disordered RuO2 layer on Ru(0001), with 3.8 OH per nm² (a model of ruthenium's native oxide), reaction O-H* + Zr(NMe2)4 → O-Zr(NMe2)3* + HNMe2 (Zr(NMe2)4 = tetrakis(dimethylamido)zirconium), 1.57 nm² cell by r2SCAN+rVV10 (remark: one patch of a glass that a learned potential made) → Bader charge of the reacting H atom at the transition state 0.56 e, Bader charge of the reacting Zr atom at the transition state 2.39 e, Bader charge of the reacting N atom at the transition state -1.21 e